Computed values

Task: estimate the HSE06-D3(BJ)//r²SCAN+rVV10 with a ωB97M-V cluster correction result for the etch step (*Ge)(*GeH)2GeF + HF(g) + H2O(g) → (*GeH)2GeF2 + *GeH + H2O(g) (HF breaking the Ge-Ge back bond, with H2O as the proton's relay) on Ge(110) with a monolayer of H (one on each outermost Ge atom) (simulation box with 1.36 nm² in-plane area) (remark: r2SCAN+rVV10 missed its lab check on barriers; a higher saddle may lie on the way; a lower path may exist).
Answer: activation energy from the adsorbed state 1.95 eV, E(TS) − E(separated reactants) 1.11 eV and E(TS) − E(adsorbed products) 1.19 eV

Task: estimate the ωB97M-V//r²SCAN+rVV10 result for the ligand transfer O* + SO2Cl2 → O-SO2Cl* + Cl*, which hands Cl to a top Sc atom (originally bonded to 5 O) on bare bixbyite Sc2O3(111) (1.67 nm² cell) (remark: not checked against measurements; the ligand ends on another atom).
Answer: activation energy from the adsorbed state 0.82 eV, energy of the transition state relative to the isolated reactants -0.21 eV, energy barrier for the back reaction 3.19 eV and effective barrier, defined as the largest rise from any state to a later state 0.82 eV

Q: What does rev-vdW-DF2//r²SCAN+rVV10 give for the reaction O-H* + O-Sb(NMe2)2* → (O)2Sb(NMe2)* + HNMe2 (later ligand exchange; following O-H* + Sb(NMe2)3 → O-Sb(NMe2)2* + HNMe2; the grafted Sb is bonded to one O of the surface) on a-SiO2 with 4.1 OH/nm² (slab model with a 1.45 nm² lateral cell) (remark: r2SCAN+rVV10 missed its lab check on barriers; may be largely strain; one patch of a glass that a learned potential made)?
A: The activation energy is 0.18 eV, the reverse activation barrier measured from the adsorbed final state is 0.21 eV and the overall barrier height, largest energy difference between any state and a later, higher one, counting desorption is 0.73 eV.

Q: What does HSE06-D3(BJ)//r²SCAN+rVV10 with a ωB97M-V cluster correction give for the etch step (*Ge)2(*SiH)Ge• + HBr(g) → (*Ge)2(*SiH)GeBr + H(g) (the dangling bond taking Br from HBr) on H/Si0.5Ge0.5(100)-(2×1) at a coverage of one H on each dimer atom (simulation box with 1.22 nm² in-plane area) (remark: r2SCAN+rVV10 missed its lab check on barriers; a lower path may exist; no saddle was found; one random arrangement of the alloy; semilocal DFT tends to lower or remove radicals' barriers)?
A: The activation energy from the adsorbed state is 0.75 eV.

Q: What does HSE06-D3(BJ)//r²SCAN+rVV10 give for the reaction Te (adatom) + As (top layer) → Te (top layer) + As (adatom) (an adatom's exchange into the top layer) on clean InAs(110) (1.57 nm² cell) (remark: not checked against measurements)?
A: The activation energy is 0.67 eV and the activation energy for the back reaction is 0.51 eV.

Q: What does RPBE//r²SCAN+rVV10 give for the etch step (*N)2(*NH)Si(OH) + H2O(g) → (*N)2Si(OH)2···*NH2 (H2O adding across the Si-N back bond (to *NH), with a neighbouring group of the surface as the proton's relay) on a-Si3N4 (NH2 areal density = 4.3 nm⁻², NH areal density = 4.3 nm⁻²) (Si site, starting neighbours O 1.64 Å, N 1.71 Å, N 1.79 Å, N 1.86 Å, 1.16 nm² surface cell) (remark: r2SCAN+rVV10 missed its lab check on barriers; its edge-sharing tetrahedra may be unusually reactive; one patch of a glass that a learned potential made; one site of one small amorphous model; other bonds change too; the surface is metastable, as it has a lower form)?
A: The activation energy from the adsorbed state is 2.55 eV, the E(TS) − E(separated reactants) is 2.27 eV and the energy barrier for the reverse reaction is 4.36 eV.

Q: What does r²SCAN+rVV10 give for the ligand transfer F* + BCl3 → Cl* + BFCl2, which hands Cl to a top Al atom (originally bonded to 2 O and 2 F; already with 1 Cl in place of as many F) on α-Al2O3(0001) slab with a fluorinated surface holding 10.2 F per nm² (periodic surface cell, 1.37 nm² in area) (remark: this method missed its lab check on barriers; a lower path may exist; the saddle may be that of another motion; the starting surface has a lower form)?
A: The activation energy from the adsorbed state is 2.46 eV, the energy of the transition state relative to the isolated reactants is 1.95 eV, the reverse reaction barrier with the products still adsorbed is 1.61 eV and the maximum energy climb along the path through desorption, from any state to a later one is 2.46 eV.

Q: What does r²SCAN+rVV10 give for the reaction SnCl4(g) → SnCl3* + Cl* (dissociative adsorption; SnCl3 goes to the Si rest atom and Cl to the Si adatom) at an adatom and the nearest rest atom (bare Si and bare Si) on Si(111)-2×2, clean, adatom-terminated (simulation box cross-sectional area: 1.54 nm2) (remark: this method missed its lab check on barriers; no saddle was found; the barrier from the intact adsorbed state is unknown)?
A: The activation barrier from the start of the path is 0.00 eV.